Calculated properties

HSE06+SOC gives conduction electrons in LiSi$_2$B in P4$_2$/nmc, no. 137 a (PF/τ)_max (300 K) of 42 ×10¹⁰ W/(m K² s), a (PF/τ)_max (600 K) of 89 ×10¹⁰ W/(m K² s) and a (PF/τ)_max (900 K) of 110 ×10¹⁰ W/(m K² s).